Computed values

According to DFT-r2SCAN, N substituting for Si, plus added H, near the SiO$_2$/Si(001) interface in structural model 3 (0.8 Å into the amorphous SiO2 from interface 1) (remark: one site in one model; shallow levels aren't counted) has a stable charge q for E$_V$ ≤ E$_F$ ≤ E$_C$ of Si of 0.00 e.